Formula	System	Functional	Remark	Result
gas-phase reaction Hf(NH2)(OMe)3 → Hf(OMe)3 + NH2	-	a collision-limit estimate on ωB97M-V//PBE0-D3(BJ)	not checked against measurements	log10 of the upper limit to the high-pressure-limit rate constant (s⁻¹) at 200 °C -28.5; log10 of the upper limit to the high-pressure-limit rate constant (s⁻¹) at 300 °C -20.2; log10 of the upper limit to the high-pressure-limit rate constant (s⁻¹) at 400 °C -14.4
reaction Sc(Me-amd)Cp2* + H* → ScCp2* + HMe-amd* on Al/Sc-terminated Al3Sc(111)	HMe-amd: N,N'-dimethylacetamidine, Me-amd: N,N'-dimethylacetamidinate	rev-vdW-DF2	this method puts whole depositions too far uphill	Δ_rE for separately adsorbed species 0.05 eV
anion dissociation (RuO3F⁻ → RuO2F + O⁻, gas phase)	-	ωB97M-V//ωB97X-D3(BJ)	not checked against measurements; unsure, as CCSD(T) disagrees	dissociation energy D_0 5.10 eV
Ni adatom on free-standing O-doped 1H-TaS2 monolayer (one upper-face S replaced by O)	-	r2SCAN+rVV10 on rev-vdW-DF2 geometries	this method missed its lab check; noisy, as this method makes the sheet falsely magnetic	binding energy at the global-minimum site with respect to the free atom, positive if bound 4.27 eV; penetration transition-state energy vs. free atom -1.62 eV; ΔE at the most stable site, relative to an adatom on the defect-free sheet -0.28 eV; energy at the top of the pass-through path measured from the adatom state on the pristine monolayer 2.38 eV
V-O bond breaking by HF(aq) plus H3O⁺(aq) in V2O5 modeled as a VO(OH)2-OVO(OH)2 cluster	pathway with the new ligand coordinating to the metal first, 3 additional explicit waters, preformed etchant complex at 1 mol/L	LC-ωPBE-D3(BJ)/SMD//B3LYP-D4	this method missed its lab check; includes the metal's uptake of water; the metal may hold too few waters; forms with a further bridge, which can be much lower, were left out	Gibbs free energy of the product complex relative to the separated reactants at 25 °C 18.2 kJ mol⁻¹
atomically flat, clean B20 RhSi (110) surface with Si termination	termination whose top layer sits 0.61 Å above the next (Rh/Si) layer, primitive surface unit cell	LAK + Boltzmann transport	the same calculation in r2SCAN missed its lab check on pure metals; leaves out conduction by topological surface states	1 − p, with p the Fuchs specularity parameter (0 for specular reflection) 0.143; resistivity increase due to surface scattering times film thickness, per surface, for thick films, averaged over the direction of current flow 20.92 μΩ cm nm; surface-scattering contribution to the resistivity–thickness product per surface, thick-film limit, current along [001] 19.05 μΩ cm nm; surface-scattering contribution to the resistivity–thickness product per surface, thick-film limit, current along [1-10] 22.79 μΩ cm nm; drift-momentum loss fraction 1 − p on electron scattering, as calculated before relaxation (specular = 0) 0.138; resistivity increase due to surface scattering times film thickness, per surface, for thick films with specularity set to zero 146.06 μΩ cm nm
gaseous WCl5(SH)	name: pentachloro(sulfanyl)tungsten	r2SCAN-D4//ωB97X-D3(BJ)	not checked against measurements	ionisation energy (vertical) 9.69 eV; adiabatic ionization energy (AIE) 9.01 eV; electron affinity (vertical) 3.43 eV; electron affinity (adiabatic) 3.79 eV; vertical photodetachment energy of the anion 3.88 eV
amorphous SiO2 surface at a coverage of 4.1 OH per nm²	B atom (in BCl; bonded to Cl, and to 2 O of the surface) of the adsorbed product of the step O-H* + O-BCl2* → (O)2BCl* + HCl (earlier: BCl3 binds at O-H and loses Cl as HCl), areal coverage of 0.69 per square nanometer	r2SCAN on r2SCAN+rVV10 geometries	one small patch, and a learned potential made the glass; the surface is metastable, as it has a lower form; the product may have lower forms	Bader effective charge of boron in the ground state 2.31 e; atoms-in-molecules (AIM) charge on B with the core vacancy present and its charge counted 1.72 e; extra electrons in the adsorbate's Bader volumes with the core hole relative to the ground state (overestimate of charge transfer) 0.80